Q: What does r²SCAN-D4//ωB97X-D3(BJ) give for the gas-phase dissociation InCl2(OMe) → InCl2 + OCH3 (remark: not checked against measurements)?
A: The BDE at 0 K is 2.63 eV.

Q: What does ωB97M-V//r²SCAN+rVV10 give for the reaction Mo(CO)6 → Mo(CO)5* + CO at a full inhibitor layer of ethanol (bound by EtOH + OH* → C2H5O* + H2O; 5.4 per nm²) on amorphous Al2O3 with 7.2 OH per nm² (1.11 nm² cell) (remark: not checked against measurements; a higher saddle may lie on the way; a surface atom is drawn up, over an unknown barrier; an unconfirmed saddle; one patch of a glass that a learned potential made; the slab has a lower form)?
A: The transition-state energy referenced to the reactants at infinite separation is 2.12 eV and the surface reaction barrier starting from the adsorbed state is 2.78 eV.

Task: estimate the r²SCAN on r²SCAN+rVV10 geometries result for reacted EtOH (split into C2H5O (on Si) and H (on N)) on clean β-Si3N4(0001) surface (at a coverage of 0.67/nm²) (remark: the surface is metastable, as it has a lower form; other products may be lower).
Answer: change in vacuum level on adsorption (after minus before) -0.28 eV

Q: What does r²SCAN+rVV10//rev-vdW-DF2 give for the reaction Ru(EtCp)(dmpd)* → Ru(dmpd)* + (EtCp)* on Ru(0001) precovered with 10.1 H per nm² (1.59 nm² cell, dmpd: 2,4-dimethylpentadienyl) (remark: the same calculation in rev-vdW-DF2 missed its lab check on clean surfaces' barriers; the layer rearranges into a higher form than its reference, and a lower one may exist; the search may have missed a lower arrangement of the layer; DFT didn't follow the whole path; the saddle is mainly another motion than the bond's breaking)?
A: The intrinsic activation energy of the surface step, from the adsorbed reactant is 1.60 eV.

Q: What does transition-state theory on rev-vdW-DF2//r²SCAN+rVV10 give for Mo(CO)6 adsorbed on a full inhibitor layer of hexafluoroacetylacetone (enol) (bound by Hhfac → C5HO2F6* + ½ H2; 2.6 per nm²), less one molecule per cell, on bare Mo(110) slab (1.54 nm² supercell) (remark: not checked against measurements; with estimated vibrations)?
A: The Arrhenius E_a for molecular desorption at 250 °C is 0.78 eV, the log10(k_des/s⁻¹) for molecular desorption at 150 °C is 9.7, the log10(k_des/s⁻¹) for molecular desorption at 250 °C is 11.6 and the log10(k_des/s⁻¹) for molecular desorption at 350 °C is 12.8.

Q: What does PBE0-D3(BJ)//ωB97X-D3(BJ) give for the gas-phase dissociative ionization e⁻ + HfI(NMe2)3 → Hf(NMe2)3 + I⁺ + 2 e⁻ (remark: not checked against measurements; includes a large, rough spin-orbit shift)?
A: The thermodynamic energy threshold E_thr at 0 K is 14.62 eV.

Task: estimate the r²SCAN+rVV10 result for TiBr4 adsorbed on methylated amorphous SiO2 as a model for SiOCH, with 2.8 Si–CH3 nm⁻² and 1.4 OH nm⁻² (1.45 nm² supercell) (remark: not checked against measurements; one patch of a glass that a learned potential made; the slab may have a lower form).
Answer: molecular ΔE_ads (negative for binding) -0.57 eV

Task: estimate the r²SCAN with HSE06 band edges result for Hf on Pb's site in Pb2ZrTiO6 (space group R3m) (on the 3a site with 9 O neighbours at a mean 2.77 Å, in the growth that favours it most, with chemical potentials relative to the elements of -6.42 eV for Hf and 0 eV for Pb) (remark: a lower state may be missing; not checked against measurements).
Answer: defect formation energy of the +2 charge state for E_F at the valence band edge -2.13 eV and midgap formation energy 1.75 eV

Task: estimate the r2SCAN result for an O atom (bonded to 1 In, 1 Ga and 2 Zn; 3.47 Å from the defect) at interstitial H (charge +1; as a hydroxyl; nearest metals Zn at 2.3 Å, In at 2.5 Å, Zn at 2.6 Å, Ga at 2.6 Å and Zn at 2.8 Å) in am-InGaZnO4 (remark: such values missed their lab check; a learned potential made the glass).
Answer: ¹⁷O quadrupolar coupling constant C_Q 3.73 MHz and electric-field-gradient (EFG) asymmetry η 0.15

Task: estimate the rev-vdW-DF2 result for As filling a single Ni vacancy 3.8 Å beneath the δ-Ni2Si(100) surface with Ni termination (b < a < c setting, As relaxes off-site) (remark: a host atom moved far off its site).
Answer: height of As relative to the top atomic plane of the clean surface -1.87 Å, As off-centering distance 1.92 Å, nearest-neighbor As–Ni distance 2.29 Å, nearest-neighbor As–Si distance 2.53 Å, Bader charge on As -0.18 e and maximal displacement magnitude among host atoms 1.25 Å

Task: estimate the HSE06 result for SnPtLa (space group P-62m) (crystal structure from r2SCAN).
Answer: areal ballistic conductance for transport normal to the (0001) plane 0.224 ×10¹⁵ S/m², areal ballistic conductance for transport normal to the (10-10) plane 0.103 ×10¹⁵ S/m², areal ballistic conductance for transport normal to the (11-20) plane 0.106 ×10¹⁵ S/m² and areal ballistic conductance for transport normal to the (10-11) plane 0.206 ×10¹⁵ S/m²

Q: What does RPBE on rescaled rev-vdW-DF2 geometries give for a substitutional Ti impurity at a lattice site 5.2 Å beneath the (110) surface of Rh (remark: the same calculation in rev-vdW-DF2 missed its lab check on pure metals)?
A: The substitution energy of Ti for Rh relative to bulk Ti and bulk Rh is -2.42 eV.